According to MACE-MPA-0 (machine-learned potential), Sr4ZnCdSn4O2S12 (P-4) has an elastic modulus C44 of 16.15 GPa, a VRH Poisson's ratio of 0.277, a longitudinal sound velocity vl (polycrystalline) of 4.074 km/s, an isotropic aggregate VS of 2.263 km/s and a Debye temperature from elastic constants of 253.4 K. At the DFT (r2SCAN) level, NaLiZnS2 (P3m1, trigonal) shows an enthalpy of formation of -1.27 eV atom⁻¹.